First-principles data

crystal, case, functional, remark, "adsorption energy before reaction, E(adsorbed) − E(separated) [eV]", "overall reaction energy, from separated reactants to separated products [eV]", E_rxn at the most stable site found (separated products vs. separated reactants) [eV], "pre-desorption reaction energy, from separated reactants to adsorbed products [eV]", desorption energy of the gaseous product [eV]
α-cristobalite SiO₂(101) surface with a single-silanol density of 4.9 nm⁻², "reaction O-Hf(NEtMe)2(OH)* + H2O → O-Hf(NEtMe)(OH)2* + HNEtMe (co-reactant's ligand exchange; following O-H* + Hf(NEtMe)4 → O-Hf(NEtMe)3* + HNEtMe and then O-Hf(NEtMe)3* + H2O → O-Hf(NEtMe)2(OH)* + HNEtMe; the grafted Hf is bonded to one O and one OH of the surface), 1.63 nm² simulation cell", rev-vdW-DF2//r²SCAN+rVV10, not checked against measurements, -0.80, -0.34, -0.57, -0.99, 0.66